Calculated properties

| Compound | Space group | Case | Method | Remark | Result |
|---|---|---|---|---|---|
| La$_{2}$AgHg | Fm-3m, cubic | - | r2SCAN | - | mean Fermi velocity 4.035 10⁵ m/s; shear modulus (Hill average) 16.24 GPa; Young's modulus (Hill average) 44.37 GPa; elastic constant C11 67.70 GPa; elastic constant C12 48.81 GPa; elastic constant C44 23.35 GPa |
| Ba$_{2}$ZnSn | Imm2, orthorhombic | - | SCAN+rVV10 | - | mean Fermi velocity 3.005 10⁵ m/s |
| Cu3Au-type PtCu$_{3}$ | - | +1% isotropic strain within the (110) plane | HSE06 | doubtful | mean Fermi velocity 8.433 10⁵ m/s |
| FeAu | P4/mmm | - | rSCAN | doubtful | mean Fermi velocity 5.136 10⁵ m/s |
| YbPt | Pm-3m, cubic | +1.2% isotropic strain within the (111) plane | r2SCAN | doubtful | mean Fermi velocity 0.359 10⁵ m/s |
| Ti$_{3}$Sn | Pm-3m, cubic | [110], [001] shear strain component = +1.12% | HSE06 | doubtful | mean Fermi velocity 2.222 10⁵ m/s |
| WRhNi$_{2}$ | I4/mmm, tetragonal | -1.5% isotropic strain within the (100) plane | PBEsol | - | mean Fermi velocity 3.254 10⁵ m/s; energy relative to the unstrained cell 5.958 meV/atom; mean in-plane stress, positive in tension -5.346 GPa |
| Ni3Al | Cmmm | - | optB88-vdW | doubtful | mean Fermi velocity 2.315 10⁵ m/s |